formula, system, functional, remark, log10 of the ratio of reaction rate to collision rate at 100 °C in the high-pressure limit, log10 of the ratio of reaction rate to collision rate at 200 °C in the high-pressure limit, log10 of the ratio of reaction rate to collision rate at 300 °C in the high-pressure limit, log10 of the ratio of reaction rate to collision rate at 400 °C in the high-pressure limit
the gas-phase abstraction Ni(Me-amd)2 + OH → Ni(CH3NC(CH2)NCH3)(Me-amd) + H2O, "Me-amd: N,N'-dimethylacetamidinate", transition-state theory with Eckart tunneling on ωB97M-V//ωB97X-D3(BJ), "not checked against measurements; overstated, as the saddle lies below the reactants", 0.0, -0.1, -0.4, -0.9
protonolysis reaction Ta(OH)Br4(g) + H2O(g) → Ta(OH)2Br3(g) + HBr(g), -, transition-state theory with Eckart tunneling on ωB97M-V//ωB97X-D3(BJ), this method missed its lab check on rates, -4.9, -4.9, -4.8, -4.7
protonolysis reaction InF3(g) + CH3SH(g) → In(CH3S)F2(g) + HF(g), -, transition-state theory with Eckart tunneling on ωB97M-V//ωB97X-D3(BJ), "this method missed its lab check on rates; in ωB97M-V at 300 °C it's limited by collisions, so only an upper bound; overstated, as the saddle lies below the reactants", 0.0, 0.0, 0.0, -0.2
vapor-phase exchange reaction [Ir(acac)(CO)2] + TiCl4 → IrCl(CO)2 + [Ti(acac)Cl3], acac: acetylacetonate, transition-state theory with Eckart tunneling on ωB97M-V//ωB97X-D3(BJ), not checked against measurements, -8.2, -7.7, -7.3, -7.1
gas-phase reaction HfCp2Cl2 + cyclo[CH2SiH2CH2SiH2] → Hf(CH2SiH2CH2SiH2Cl)Cp2Cl, second reactant: a molecular model of a carbosilane ring of two Si; surface modeled: a low-k organosilicate, transition-state theory with Eckart tunneling on ωB97M-V//ωB97X-D3(BJ), "not checked against measurements; another of the model's groups binds in the highest saddle, which may lie too low", -25.7, -21.7, -19.1, -17.3
gas-phase ligand exchange via proton transfer RuCl4 + (CH3)3CNH2 → Ru((CH3)3CNH)Cl3 + HCl, -, transition-state theory with Eckart tunneling on ωB97M-V//ωB97X-D3(BJ), this method missed its lab check on rates; a ground state's spin is unsure, -9.4, -8.6, -8.1, -7.7
gas-phase ligand exchange PtH2(CH3)Cp + AlH3 → PtH3Cp + AlH2(CH3), -, transition-state theory with Eckart tunneling on ωB97M-V//ωB97X-D3(BJ), not checked against measurements; one step's saddle wasn't found in DFT, -9.2, -8.2, -7.5, -7.0
protonolysis reaction Si(OCH3)(OH)3(g) + H2O(g) → Si(OH)4(g) + CH3OH(g), -, transition-state theory with Eckart tunneling on ωB97M-V//ωB97X-D3(BJ), this method missed its lab check on rates, -16.3, -14.1, -12.6, -11.6
gas-phase protolysis SiH(N(CH3)2)(OCH3)2 + CH3OH → Si(N(CH3)2)(OCH3)3 + H2, -, transition-state theory with Eckart tunneling on ωB97M-V//ωB97X-D3(BJ), this method missed its lab check on rates, -20.6, -17.6, -15.6, -14.2
protonolysis reaction Si(CH3)2(NH2)2(g) + NH3(g) → Si(CH3)(NH2)3(g) + CH4(g), -, transition-state theory with Eckart tunneling on ωB97M-V//ωB97X-D3(BJ), this method missed its lab check on rates, -29.8, -24.7, -21.3, -18.9
protonolysis reaction SiBr2Cl2(g) + HCl(g) → SiBrCl3(g) + HBr(g), -, transition-state theory with Eckart tunneling on ωB97M-V//ωB97X-D3(BJ), this method missed its lab check on rates, -27.2, -22.3, -19.0, -16.8
protonolysis reaction SiCl(CH3)3(g) + CH3SH(g) → SiCl(CH3)2(SCH3)(g) + CH4(g), -, transition-state theory with Eckart tunneling on ωB97M-V//ωB97X-D3(BJ), this method missed its lab check on rates, -35.5, -29.2, -25.0, -22.1